DFT results

crystal, symmetry, system, method, remark, result
Y2ZrO3, P-3m1, -, MACE-MPA-0 (machine-learned potential), -, elastic stiffness constant C44 39.42 GPa; νH 0.387; longitudinal sound velocity vl (polycrystalline) 5.634 km/s; polycrystalline transverse sound velocity 2.423 km/s; Debye temperature from elastic wave velocities 339.5 K
Mo2Re2S7Se, P3m1, -, r2SCAN+D3(BJ), -, ΔHf -0.7 eV per atom
InAl3P3As, No. 156, keeping the GaAl3P3As lattice, HSE06, -, calculated Eg^dir 2.568 eV; polycrystalline shear modulus in the Voigt-Reuss-Hill approximation 43.05 GPa; VRH Young's modulus 113.4 GPa; elastic stiffness constant C11 165.5 GPa; elastic stiffness constant C12 77.95 GPa; elastic stiffness constant C13 61.47 GPa
CaTl2Bi2, No. 63, -, HISS, doubtful: it relaxed to a cell whose proportions differ from the given one's by over 8%, calculated band-gap energy 0.0 eV